Computed values

## MnSnWO6 (P-31c)
r²SCAN+U results
Weiss constant θ: -11 K

## CuRuO<sub>3</sub>F (P-1, #2)
DFT (r2SCAN) results
Weiss constant θ: -303 K

## FeSc<sub>2</sub>TiO<sub>6</sub> (P1, #1)
r²SCAN+U results
remark: Some of its fitted couplings may be false, so none of these values can be relied on
Weiss constant θ: -1.4 K

## Ca<sub>2</sub>LaMoO<sub>6</sub> (P2<sub>1</sub>/c, #14)
r²SCAN+U results
Weiss constant θ: 7.2 K